Ti4V2C3N3 (P3m1), O substituting for N (site 2 of 3), 11.1% O; PBEsol+DMFT; largest screened d-shell local moment in the paramagnetic phase 0.268 Bohr magnetons; largest instantaneous d-shell magnetic moment 1.772 Bohr magnetons
Zn$_{3}$NiZr$_{2}$, (10-10)-oriented slab, with a thickness of about 9 Å, orientation given in the ordered crystal's own axes; HSE; DOS within ~0.2 eV of E$_{F}$ 0.484 states/eV per atom; spin polarisation near the Fermi level -0.42 %; maximum atom-resolved spin moment 0.805 Bohr magnetons
Mg$_{2}$Cu$_{4}$SiGeSe$_{7}$S (Pm, monoclinic); PET-OMAD-S+D3(BJ) (machine-learned potential); transverse elastic wave velocity in the polycrystal 2.060 km s⁻¹; Debye temperature Θ$_{D}$ from the average sound velocity 251.7 K
Al$_{4}$Pd$_{4}$Ca$_{3}$ (I-42m, tetragonal), neutral vacancy on the Ca sublattice, relative to the pure elements, supercell of 33 atoms; DFT-LDA (remark: doubtful: it includes the strain energy of another functional's geometry); E$_{f}$ 3.07 eV
Ni$_{2}$Ti$_{3}$HfSi$_{4}$ (Amm2, orthorhombic); MACE-MPA-0 (machine-learned potential); formation enthalpy -0.75 eV atom⁻¹
CsHSe, (100)-oriented slab, with a thickness of about 10 Å, orientation given in the ordered crystal's own axes; HSE; IP 4.70 eV
Ba2BiNbO6 (C2/m), (010) surface, 9.0 Å film; MACE-MPA-0 (machine-learned potential); specific surface energy 0.77 J m⁻²
Zn$_{4}$MgCdO$_{6}$ (Cm, monoclinic); HSE06@PBE; computed bandgap 2.45 eV
Cu$_{5}$Pd$_{2}$Rh (I4/mmm, tetragonal), neutral vacancy on the Pd sublattice, relative to the pure elements, supercell of 32 atoms; vdW-DF3-opt1 (remark: doubtful: it includes the strain energy of another functional's geometry); E$_{f}$ 1.49 eV
Ge$_{2}$Si$_{9}$C (Cm, monoclinic), neutral Si antisite on the Ge site (site 1 of 2), relative to the pure elements, supercell of 48 atoms; HSE (remark: doubtful: it includes the strain energy of another functional's geometry); E$_{f}$ -0.15 eV
Fe$_{4}$Ge (I4/m, tetragonal); r²SCAN; net spin moment 1.95 Bohr magnetons per atom
TiAl2 (P63/mmc); HSE (remark: doubtful: it includes the strain energy of another functional's geometry); formation enthalpy -0.38 eV atom⁻¹
Sc$_{2}$AsSe, (11-20)-oriented slab, around 10 Å thick, {110} surface in the parent cubic setting, substitutional Lu on the outermost Sc sites; HSE; computed bandgap 0.00 eV
ScMnGe (P-62m), (10-10) surface, 11.3 Å film; HSE; net spin moment 1.25 Bohr magnetons per atom
Pd6Al5 (Immm), (001) surface, 12.9 Å film; HSE; DOS within ~0.2 eV of E$_{F}$ 0.308 states/eV per atom
ZnCd$_{3}$Se$_{4}$ (P-43m, cubic), Al dopant on a Zn site, 1-in-4 replacement; HSE; computed largest energy gap near the Fermi level 1.571 eV; computed highest occupied to lowest unoccupied eigenvalue gap 0.000 eV